Within HSE06, Mg4La2PtCu (Amm2) is found to have a density of electronic states g(E) within roughly 0.4 eV on either side of the Fermi level of 0.460 states/eV per atom.
intermetallic NbWCo<sub>4</sub> (P-3m1) was studied in r2SCAN+SOC, where its density of electronic states g(E) within roughly 0.4 eV on either side of the Fermi level equals 1.409 states/eV per atom.